Crystal; System; Functional; Remark; Result
reaction Ir(MeCp)(cod)* → Ir(cyclo[CCH2CH2CHCHCH2CH2CH])(MeCp)* + H* on Ir(111) precovered with 5.6 NH per nm²; 1.61 nm² cell, cod: 1,5-cyclooctadiene; RPBE//rev-vdW-DF2; "the layer has a lower arrangement that the search missed; the search may have missed a lower arrangement of the layer; any barrier to entering the layer is left out"; Ea,app (from the gas-phase reactant) 2.12 eV
freestanding (001)-oriented monoclinic HfO2 (P21/c) thin film with a thickness of 6 cation layers; at +3% biaxial strain, bare; r²SCAN+rVV10; "not checked against measurements; the k-mesh can miss a band edge"; "ionisation energy (mean of both faces) 7.19 eV; mean electron affinity of the two faces 2.85 eV; theoretical VBM–CBM gap (counting any surface states) 4.34 eV"